crystal & space group & theory & remark & E_mix (ref. RhIn and LaIn, both Pm-3m) [meV/atom] \\
\hline
In4La3Rh & Im-3m & LDA (VWN) & doubtful: it includes the strain energy of another functional's geometry & 320.8 \\